{"formula": "K3 Nb1 O2 S1 Se1", "sg": "No. 8", "xc": "SCAN", "remark": "doubtful: it includes the strain energy of another functional's geometry", "ΔE_mix vs. Fmm2 K3NbO2S2 and Fmm2 K3NbO2Se2 [meV/atom]": -0.075}